crystal, space group, functional, result
Al2In, I4/mmm, DFT (PBE), lowest optical phonon at the zone centre (negative if imaginary) 46.80 cm⁻¹
Zn2CaO3, P3m1, SevenNet-0 (machine-learned potential), formation energy -1.86 eV/atom